Simulation summary

amorphous mixed oxide of indium, gallium and zinc in the atomic proportions 1:4:1, Ga atom (bonded to 5 O at 1.85 to 2.00 Å), defect-free, quenched sample 4 / LAK on r2SCAN geometries (remark: such values missed their lab check; a learned potential made the glass) / nuclear quadrupole coupling constant C_Q of ⁷¹Ga -7.7 MHz
Cl adatom on W(100) / DFT (PBEsol) (remark: not checked against measurements) / adsorption energy relative to the free atom (negative = bound) -4.839 eV